Computed values

MoC (P-6m2, hexagonal), tantalum in an interstitial position (Ta_i)
functional: r²SCAN
remark: not checked against measurements; it pushes an atom of Mo off its site
E_sol(Ta) vs. bulk Ta: 8.38 eV

MoSi2 (I4/mmm), Cr on Mo's site, rich limits set by the pure elements or spontaneous vacancies, ignoring other compounds
functional: RPBE on r²SCAN geometries
remark: not checked against measurements; may not be converged with the cell's size
dissolution energy of Cr from bulk Cr (Mo-rich): 0.63 eV
dissolution energy of Cr from bulk Cr (Si-rich): -0.75 eV

Ti2CN (I41/amd), Sc on Ti's site, an ordered alloy
functional: optB86b-vdW on r²SCAN geometries
remark: not checked against measurements
defect formation energy of dissolved Sc, chemical potentials fixed by bulk Sc and bulk Ti: 0.28 eV

NiSi (Pnma, orthorhombic), one I atom captured by the Ni monovacancy, 5 Ni and 4 Si around I, one Si hop giving V_Si + Si_Ni, vacancy E_f included, I uptake from HI with H2 evolution, removed Ni relative to its elemental phase
functional: RPBE on rescaled r²SCAN geometries
remark: not checked against measurements
solution energy E_sol excluding zero-point energy: 6.45 eV
impurity solution energy after r2SCAN zero-point correction: 6.48 eV

AlSc (Pm-3m, cubic), tin on the scandium site (SnSc), element-rich limits at μ_i = μ_i(pure element) or where a vacancy formation energy reaches zero, other compounds neglected
functional: RPBE on r²SCAN geometries
remark: not checked against measurements; may not be converged with the cell's size
dissolution energy of Sn from bulk Sn (Sc-rich): 1.40 eV
dissolution energy of Sn from bulk Sn (Al-rich): 0.54 eV

VC (Fm-3m), B trapped at a vacancy of V, B next to 4 C, host C displaced off the lattice sites, including the vacancy's formation, B taken from α-rhombohedral B, removed V referred to the pure element
functional: r²SCAN+rVV10 on rescaled r²SCAN geometries
remark: not checked against measurements; run without spin, though r2SCAN would give the crystal moments
solution energy E_sol excluding zero-point energy: 3.79 eV

TiSi (Pnma, orthorhombic), nickel on the titanium site (NiTi)
functional: optB86b-vdW on r²SCAN geometries
remark: not checked against measurements
defect formation energy of dissolved Ni, chemical potentials fixed by bulk Ni and bulk Ti: 2.26 eV

V2N (P-31m, trigonal), potassium on the vanadium site (K_V), element-rich limits at μ_i = μ_i(pure element) or where a vacancy formation energy reaches zero, other compounds neglected
functional: optB86b-vdW on r²SCAN geometries
remark: not checked against measurements
dissolution energy of K from bulk K (V-rich): 6.85 eV
dissolution energy of K from bulk K (N-rich): 5.21 eV

MoN (Pnma, orthorhombic), indium in an interstitial position (In_i)
functional: RPBE on r²SCAN geometries
remark: not checked against measurements; the perfect host can distort, which makes this less sure; it pushes an atom of Mo off its site
E_sol(In) vs. bulk In: 10.43 eV

ZrSi2 (Cmcm, orthorhombic), titanium on the silicon site (TiSi), most stable of the symmetry-inequivalent sites, chemical-potential limits from the pure elements or the onset of spontaneous vacancies, other compounds neglected
functional: r²SCAN
remark: not checked against measurements
dissolution energy of Ti from bulk Ti (Zr-rich): -0.27 eV
dissolution energy of Ti from bulk Ti (Si-rich): 0.52 eV

a-SiOₓ (x = 1.75, Si40O70 model), one NH3 molecule, guest in the most stable position of one cell, its centre 2.69 Å from the nearest atom of the empty glass, nearest guest–host pair N–Si at 2.46 Å
functional: r²SCAN+rVV10
remark: not checked against measurements; the glass is a bond-switching model
E(host + dissolved gas) − E(host) − E(free gas): -0.69 eV
zero-point energy (ZPE) contribution to the energy of solution: 0.10 eV

IrO2 (P42/mnm), Be on O's site
functional: PBEsol on r²SCAN geometries
remark: not checked against measurements
heat of solution of beryllium (references: bulk Be, O2): 2.06 eV